C DB backed by three Si atoms near the 4H-SiC(0001)/Al2O3 interface, 1.0 Å into the 4H-SiC from interface 2, the C face, (000-1), of 4H-SiC against Al2O3, total charge +1, reaction: among the atoms of C-H + H on an anion, a step that breaks C-H, O-Al and O-H and forms C-H, O-H and Al-O by HSE06 hybrid DFT (remark: one path at one site in one model; not checked against measurements) => reaction energy 0.51 eV
amorphous In-Ga-Zn oxide (In:Ga:Zn = 5:1:6), O atom (bonded to 2 In, 1 Ga and 1 Zn at 1.89 to 2.48 Å), defect-free, quenched sample 4 by r²SCAN with semicore states (remark: such values missed their lab check; a learned potential made the glass) => ¹⁷O quadrupole coupling C_Q (eQV_zz/h) -2.78 MHz
a-Si3N4 (4.3 NH2/nm², 4.3 NH/nm²) after the reaction N-H* + WCl5 → N-WCl4* + HCl, H2 adsorbed, 1.16 nm² supercell by r²SCAN+rVV10 (remark: one patch of a glass that a learned potential made; the slab has a lower form) => closest approach of the molecule's H to any surface W atom 2.83 Å, total Bader charge of the adsorbed molecule 0.01 e
diamond cubic Si (Fd-3m), Se on Si's site next to interstitial O, net spin 1 μB at charge +1 and 0 μB at charge 0 by HISS (remark: other motions may carry the capture; such barriers missed their lab check, and real ones can be far lower) => nonradiative electron capture barrier in the Marcus approximation, charge state +1 before capture 0.05 eV
anatase titanium(IV) oxide (I41/amd), H_i–Mg_Ti center, global-minimum configuration found for each charge state by DD-r²SCAN (remark: not checked against measurements) => minimum principal component of the elastic dipole tensor, charge state -1, Fermi level at the valence band maximum (positive for expansion) 3.3 eV, intermediate principal component of the defect elastic dipole in charge state -1, Fermi energy at the valence-band maximum, positive for a defect that expands the host 7.9 eV, largest principal value of the elastic dipole tensor in charge state -1 with the Fermi level at the VBM (positive for lattice expansion) 12.5 eV
trigonal Te (P3121), interstitial Ti, with the pure elements as reservoirs by r²SCAN+rVV10 with HSE06 band edges (remark: an unsure finite-size correction; a lower state may be missing; not checked against measurements) => formation energy ΔEf with the Fermi level at the center of the bandgap -0.31 eV, thermodynamically stable charge state at EF = E_VBM + Eg/2 1 e
the reaction Al(C2H5)(acac)* → Al(C2H5)* + acac* on Al-terminated θ-CuAl2(001), acac: acetylacetonate by rev-vdW-DF2 (remark: this method missed its lab check; DFT didn't follow the whole path) => activation energy from the adsorbed reactant 0.87 eV
low-density amorphous InGaZnO4 (5.24 g/cm³), O atom (bonded to 2 In and 1 Ga; 3.66 Å from the defect) at an O vacancy holding two H (charge +2; as one H on metal and a hydroxyl; the missing O was bonded to 2 Ga and 1 Zn; nearest metals Ga at 1.9 Å, Ga at 1.9 Å, Zn at 2.6 Å, In at 3.6 Å and Ga at 3.8 Å) by LAK on r²SCAN geometries (remark: such values missed their lab check; a learned potential made the glass) => ¹⁷O quadrupole coupling C_Q (eQV_zz/h) 5.02 MHz
amorphous Si2N2O, reaction Si-O + HCl → Si-Cl + H-O of one molecule with one Si-O bond, at one 1.64 Å bond picked as typical, with the attacked Si bonded to 1 O and 3 N, and the leaving O to 2 Si at an angle of 126° to the bond, at the transition state by r²SCAN+rVV10 (remark: a learned potential made the glass) => distance between the attacked Si and the leaving O 2.19 Å, internuclear distance r between the attacked silicon and the chlorine of the attacking molecule 2.24 Å, distance between the attacking molecule's chlorine and the transferring hydrogen 2.39 Å, O···H distance (leaving atom to transferred atom) 0.97 Å
β-gallium sesquioxide (C2/m), Mo_Ga, global-minimum configuration found for each charge state by HSE06 hybrid DFT (remark: not checked against measurements) => ε(+1/+2) − Ev 2.07 eV, pressure coefficient of the (+2/+1) charge transition level with respect to the valence band edge 3 meV/GPa, pressure coefficient of the depth of the (+2/+1) charge transition level below the conduction band edge 44 meV/GPa
HF adsorbed on α-cristobalite SiO2(101) with 4.9 OCH3 per nm², coverage 0.61 per nm², intact by r²SCAN+rVV10 => Bader net charge on the adsorbed molecule or its fragments -0.04 e, vacuum level shift upon adsorption 0.38 eV
M-phase (P21/c) ZrO2 (-101) film with 8 layers of metal ions and vacuum on both sides, H2O coverage of 5 per 35 Å² on each side by one-shot HSE06 on r²SCAN+rVV10 orbitals and geometries (remark: not checked against measurements; some molecules are loosely bound and turn easily; sensitive to the arrangement of H) => IP − IP_bare (each from the bulk valence band edge and averaged over both faces) -0.44 eV
formation of Mo(SiH2Cl)Cl(CO)5 from Mo(CO)5 and SiH2Cl2 by gas-phase oxidative addition by ωB97X-D3(BJ) => distance in the product between the formerly bonded Si and Cl atoms 4.72 Å, Mayer bond order (MBO) of the cleaved Si–Cl bond in the product 0.02, r_Mo–Si (new bond, product geometry) 2.56 Å, Mo–Si Mayer bond order in the product (new bond) 0.80, r_Mo–Cl (new bond, product geometry) 2.47 Å, Mo–Cl Mayer bond order in the product (new bond) 0.99
C54 titanium disilicide, Ga_Ti by RPBE (remark: not checked against measurements) => algebraically smallest eigenvalue of Pij, the elastic dipole tensor (positive if the crystal expands) -0.1 eV, intermediate eigenvalue of the elastic dipole tensor (positive for lattice expansion) 3.7 eV, P1 (elastic dipole principal values ordered P1 ≥ P2 ≥ P3, positive for dilatation of the crystal) 7.1 eV
wurtzite-type AlN with magnesium substituted on 25% and tantalum on 12.5% of the cation sites, (0001) epitaxial film, -1% biaxial strain, alloy modeled by one Al30Mg12Ta6N48 SQS by DFT (PBEsol) (remark: not checked against measurements) => longitudinal bulk acoustic wave velocity along the c axis, open circuit 7.84 km/s
formation of IrH(NH2)Cl(CO)3 from IrCl(CO)3 and NH3 by gas-phase oxidative addition by ωB97X-D3(BJ) => Ir Hirshfeld charge (first reactant) 0.00 e, reacting N-H bond distance in reactant 2 1.01 Å, Mayer bond order of the reacting N-H bond in the second reactant 1.00, Hirshfeld charge at the N center of the second reactant -0.33 e
Sc4C3 (I-43d) by optB88-vdW//rev-vdW-DF2 (remark: not checked against measurements) => harmonic formation free energy at 200 °C -0.657 eV/atom, harmonic formation free energy at 300 °C -0.655 eV/atom, harmonic formation free energy at 400 °C -0.654 eV/atom
tetragonal (P42/nmc) ZrO2 with Ge on 12.5% of the cation sites, stress-free, one quasi-random Zr28Ge4O64 cell by r²SCAN+rVV10 (remark: the tetragonal cell is distorted, and is tetragonal only on average) => mean Z* of Ge 4.20 e, mean Z* of Zr 5.38 e, mean Z* of O -2.62 e
wurtzite ZnO (P63mc), Mg on Zn's site next to a vacancy of Zn, charge +1, spin 3/2, about Cs symmetry by HSE06 hybrid DFT => total net spin on magnesium atoms 0.00 electrons, total net spin on oxygen atoms 2.95 electrons, total net spin on zinc atoms 0.06 electrons
(CH3)2NNH2(ads) on Ru(0001) by RPBE//rev-vdW-DF2 (remark: the same calculation in rev-vdW-DF2 missed its lab check) => ΔE_ads (negative for stable adsorption) -0.49 eV, formation energy w.r.t. CH4(g) + NH3(g) + H2(g) 3.42 eV
substitutional Hf at the W site 3.1 Å below the Si-terminated (112) surface of tetragonal WSi2 by rev-vdW-DF2 (remark: this method missed its lab check on pure metals) => substitution energy of Hf for W relative to bulk Hf and bulk W 0.02 eV, energy change on moving the impurity to this site from an equivalent site 5.1 Å below the surface -0.26 eV
Pca2₁ HfO2 with 12.5% Yb on cation sites, compensated by vacancies on 3.12% of O sites, zero external stress, one special quasi-random Hf28Yb4O62 cell, domain-wall-free switching with interchange of the spacer and polar layers by DFT (PBEsol) (remark: not checked against measurements) => activation barrier for ferroelectric switching 47.5 meV per formula unit, E_reversed − E_initial (dopants fixed in place) 38.0 meV per formula unit, Ps = ΔP/2 along the c axis 43.4 μC cm⁻²
gaseous NbO(NH2)2, name: diamidooxoniobium by binary-encounter-Bethe (BEB) theory on Hartree-Fock orbitals with an ωB97M-V threshold (remark: not checked against measurements; Hartree-Fock's electronic state may differ from DFT's) => 8 eV total electron ionisation (EI) cross-section 0.0839 Å², 10 eV total electron ionisation (EI) cross-section 0.340 Å², 12 eV total electron ionisation (EI) cross-section 0.698 Å², 15 eV total electron ionisation (EI) cross-section 1.83 Å², 20 eV total electron ionisation (EI) cross-section 4.08 Å², 30 eV total electron ionisation (EI) cross-section 7.28 Å²
B-diniobium pentoxide (C2/c), P_O, Wyckoff position 4e, coordinated by 2 Nb at 1.93 Å on average by DD-RSH-CAM (remark: a charge may not be stable; this method missed its lab check) => ε(-1/+4) − Ev 4.07 eV, Ec − ε(-1/+4) 0.90 eV